Computed values

1. ordered AlSb<sub>0.5</sub>As<sub>0.5</sub> (space group P-4m2, #115), Hg-for-Al substitution, 25% Hg doping: PBEsol lattice constant c 6.276 Å, mean distance from the doped site to its 4 nearest neighbours 2.734 Å, change in volume per atom 2.588 %
2. stannite copper cadmium tin selenide (space group I-42m, #121), Ga-for-Sn substitution, 1 out of 4: r2SCAN (remark: doubtful: two programs disagree under PBEsol) lattice constant c 11.47 Å, change in volume per atom -1.724 %
3. S (sulfur) (space group C2, #5): PBE+D3(BJ) lattice constant c 4.411 Å, density 2.233 g/cm³, mean distance to the nearest neighbour 2.077 Å, mean distance from S to its 2 nearest neighbours 2.077 Å; vs experiment: S (S8 molecular solid, Fddd): density 2.07 g/cm³ (298 K)
4. C (space group Fmmm), N substituting for C, 1 in 64: r²SCAN+rVV10 (remark: doubtful: the cells may differ in a second way, such as a distortion that only some of them made, so their differences needn't come from the stated change) lattice constant c 6.640 Å, change in volume per atom -1.284 %
5. ordered Sn<sub>0.5</sub>Ge<sub>0.25</sub>Si<sub>0.25</sub>O<sub>2</sub> (space group C2, #5): r2SCAN lattice constant c 7.572 Å, density 4.034 g/cm³, mean distance to the nearest neighbour 1.730 Å, β of the conventional cell 90.37 °, mean distance from Sn to its 4 nearest neighbours 1.944 Å
6. 2H-AuAlO2 (space group P63/mmc), Zn substituting for Al, 1 in 8: PBE (remark: doubtful) lattice constant c 12.32 Å
7. ordered Al<sub>0.75</sub>Ga<sub>0.25</sub>Te<sub>0.375</sub>Se<sub>0.625</sub> (space group Pm, #6): r²SCAN+D3(BJ) (remark: doubtful) lattice constant c 16.72 Å
8. Cu5ZnS4Te2 (space group P3m1), P substituting for S (site 3 of 4), 25% P: PBE+D3(BJ) (remark: doubtful) lattice constant c 18.64 Å
9. trigonal selenium, Sb at a substitutional site, 5.56% Sb-doped, under +1.6% (0001) epitaxial strain: PBEsol lattice constant c 5.078 Å, mean distance from the doped site to its 2 nearest neighbours 2.657 Å, change in volume per atom 0.124 %
10. ordered Hf<sub>0.5</sub>Zr<sub>0.25</sub>Ti<sub>0.25</sub>O<sub>2</sub> (space group P-4m2, #115), P-for-O substitution (next to 2 Hf and 1 Ti), 1 out of 16: LDA lattice constant c 10.07 Å, mean distance from the doped site to its 3 nearest neighbours 2.369 Å, change in volume per atom 3.639 %
11. ordered In<sub>0.25</sub>Ga<sub>0.75</sub>Se (space group P3m1, #156), Al-for-In substitution, 1 out of 4: r²SCAN+D3(BJ) (remark: doubtful) lattice constant c 16.25 Å, change in volume per atom -1.034 %
12. ordered Ge<sub>0.5</sub>Si<sub>0.5</sub>O<sub>2</sub> (space group I-4, #82), Sb-for-Ge substitution, 1 out of 5: PBEsol lattice constant c 7.250 Å, mean distance from the doped site to its 4 nearest neighbours 1.981 Å, change in volume per atom 2.196 %